First-principles data

Formula & System & Functional & Remark & Result \\
\hline
rhombohedral dibismuth triselenide & Y dopant on a Bi site, chemical potentials referenced to the elemental phases & r2SCAN+rVV10 with HSE06 band edges & not checked against measurements & formation energy for E_F in the middle of the band gap -4.22 eV; defect charge state q (E_F at midgap) 0.00 e \\
β-Si₃N₄(0001) surface terminated with 6.0 NH₂ and 6.0 NH per nm² & band of the symmetric N-H stretch of NH2 bonded to Hf (one mode per cell) at the reacting site before the step N-Hf(NH2)(NEtMe)2* + NH3 → N-Hf(NH2)2(NEtMe)* + HNEtMe (earlier: Hf(NEtMe)4 binds at N-H and loses NEtMe as HNEtMe, then NH3 replaces the grafted group's NEtMe with NH2, releasing HNEtMe), cell covering 1.5 square nanometres & rev-vdW-DF2 & not checked against measurements & integrated IR absorption intensity per cell, polarised along the surface normal 1.2 km/mol \\
surface reaction Al(N(CH₃)₂)2F(ads) → Al(N(CH₃)₂)2(ads) + F(ads) on Ni₂Al₃(10-11) with Al termination & - & RPBE//rev-vdW-DF2 & this method puts whole depositions too far uphill & ΔE_rxn (species adsorbed separately) 0.46 eV \\
atomic Cl adsorbed on Ru/Si-terminated CsCl-type RuSi(110) precovered with 14.4 Si per nm² & 0.97 nm² of surface per periodic cell & optB88-vdW//rev-vdW-DF2 & the same calculation in rev-vdW-DF2 missed its lab check on clean surfaces; the surface itself rearranges & binding energy to the surface (negative if bound) -3.51 eV; E_ads − E_ads(clean surface), positive if weaker -0.52 eV \\
gaseous Mo(NH2)4 & - & PW6B95-D3(BJ)//ωB97X-D3(BJ) & - & triplet energy relative to the singlet state 31.7 kJ mol⁻¹ \\
Ga-Zn-O in the amorphous phase (Ga:Zn at. ratio 1:1) & O atom (neighbours Ga at 1.79 Å (which has 4 O), Zn at 1.96 Å (4 O), Zn at 1.98 Å (3 O); 2.68 Å from the defect) at an O vacancy holding one H (charge 0; as H on metal; the missing O was bonded to 1 Ga and 3 Zn; nearest metals Zn at 1.9 Å, Zn at 2.1 Å, Ga at 2.1 Å, Zn at 3.0 Å and Ga at 3.3 Å) & LAK on r2SCAN geometries & a learned potential made the glass; the structure isn't a minimum in HSE06; it may ionize in a larger cell; this form is never the stable one in HSE06 & s-orbital spin population in the atom's PAW sphere 0.004 electrons; p-projected spin density integrated over the atomic PAW sphere 0.021 electrons \\
diffusion of the pair of substitutional Sb and a vacancy on Si sites along the Σ5 (310)[001] symmetric tilt grain boundary in fluorite NiSi2 & - & PBEsol & not checked against measurements & energy of the defect at the boundary minus that of the same defect in bulk NiSi₂ -0.68 eV \\
F_O defect in a-Ga-Zn-O (Ga/Zn = 2/1) & O site, d(Ga–O) = 1.83, 1.84 Å and d(Zn–O) = 2.02 Å in the defect-free cell & HSE06 (relaxed in HSE06) & a learned potential made the glass; not checked against measurements; one site in one model & E_CBM - E(-1/+1) -0.55 eV \\
amorphous phase of In-Ga-Zn-O with 1:4:1 cation stoichiometry & O atom (bonded to 1 Ga and 2 Zn; to 2 Ga and 2 Zn without the defect; 3.06 Å from the defect) at an O vacancy (charge +2; the missing O was bonded to 1 In, 2 Ga and 1 Zn; nearest metals In at 2.4 Å, Ga at 2.5 Å, Zn at 2.7 Å, Ga at 2.8 Å and Zn at 3.2 Å) & LAK on r2SCAN geometries & such values missed their lab check; a learned potential made the glass; includes a lasting rearrangement of the glass & ¹⁷O quadrupole coupling C_Q (eQV_zz/h) 3.37 MHz \\
fluorine substituting for oxygen in amorphous indium gallium zinc oxide (In:Ga:Zn = 3:1:2) & original O-site coordination: 1 Ga + 2 In at 1.90, 2.04 and 2.20 Å, respectively & HISS & a learned potential made the glass; not checked against measurements; one site in one model & Fermi level, counted upwards from the conduction band minimum, at which the ion takes two electrons and parts into a neutral O vacancy and a distant ion (charge +1) 0.25 eV \\
clean wurtzite ZnO(10-10) & B atom (in BCl2; bonded to 2 Cl, and to O of the surface) of reacted BCl3 (split into BCl2 (on O and Zn) and Cl (on Zn)), surface concentration Γ = 0.75 nm⁻² & HSE06 ΔSCF on r2SCAN+rVV10 geometries & its lab check passed, but had no case like this; other products may be lower; less sure, as electrons probably drifted into a level that the hole pulls down & E_B(B 1s) (adsorbate-free surface E_vac = 0, calibrated to one experimental line) 198.62 eV \\
aqueous cleavage of the Si-Si bond of Si(OH)-Si at a corner of a ten-atom cage cut from silicon and capped with H, as on a (111) face (a cluster model of silicon) by water (helped by NH3) & 3 extra explicit H2O, [etchant] = 1 M, direct route, no adduct & ωB97M-V/C-PCM//B3LYP-D4 & this method missed its lab check & G(reactant complex) − G(separated reactants) at 25 °C 20.7 kJ mol⁻¹; Gibbs energy of activation Δ‡G at 25 °C for step 1 (silicon–oxygen bond formation, silicon–silicon bond cleavage and hydrogen transfer) referenced to the separated reactants 59.4 kJ mol⁻¹; Gibbs free energy change from the separated reactants to the bond-cleaved intermediate bearing a new group on the central atom at 25 °C 42.5 kJ mol⁻¹; Gibbs energy ΔG of transition state 2 (transfer of hydrogen) relative to the infinitely separated reactants at 25 °C 54.0 kJ mol⁻¹; Gibbs free energy of the product complex relative to the separated reactants at 25 °C -46.9 kJ mol⁻¹ \\
amorphous phase of In-Ga-Zn-O with 4:1:1 cation stoichiometry & O atom (bonded to 4 In; to 3 In and 1 Zn without the defect; 2.35 Å from the defect) at an O vacancy with one H 2.6 Å away (charge -1; as H on metal; the missing O was bonded to 3 In and 1 Zn; the metals nearest to the vacant site are Ga at 1.7 Å, In at 1.7 Å, In at 2.5 Å, In at 2.9 Å and Zn at 3.2 Å) & r2SCAN & such values missed their lab check; a learned potential made the glass; metals trap two of the electrons, and in HSE06 such forms are almost never as stable as charge +1 & ¹⁷O quadrupole coupling C_Q (eQV_zz/h) -2.21 MHz; η (EFG) 0.61 \\
cubic ZnS (F-43m) with In on 6.25% of the Zn sites (1.6×10²¹ cm⁻³) & periodic array of neutral dopants, at the undoped r2SCAN lattice, no spin-orbit coupling & TASK on r2SCAN geometries & not checked against measurements; the conduction band edge is ill-defined & doping-induced shift of the lowest sublevel of the split conduction band edge (majority spin) -1.180 eV; share of spectral weight held by the lowest level resulting from the splitting of the majority-spin CBM 38 %; energy shift upon doping of the second-lowest majority-spin level of the split conduction band minimum 0.321 eV; w_2 of the split conduction band minimum (majority spin) 60 % \\
aqueous H₂O₂/F⁻ oxidation of the Si-Ge bond in a Si(GeH₃)₃-GeH₃ cluster representing SiGe & 3 additional explicit water molecules, 1 M preassociated etchant, stepwise oxidation & r2SCAN-D4/SMD//B3LYP-D4 & this method missed its lab check; the change with temperature is unreliable; ωB97M-V's barriers for Ge and SiGe are far above those from measured etch rates & base-10 logarithm of the per-bond Eyring rate in s⁻¹ at 80 °C and a pre-associated etchant concentration of 1 mol L⁻¹ -0.3 \\
bilayer of SnSSe (Se-Sn-S from the bottom) on HfSe₂ in AbC CaB stacking & stacking listed bottom to top, anions in uppercase, layers strained to a common in-plane lattice constant & LDA & not checked against measurements & total energy relative to the AbC AbC-stacked bilayer 81.72 meV per unit cell; interlayer distance between facing atomic planes 3.567 Å; potential step ΔV (upper minus lower vacuum) -170.1 mV \\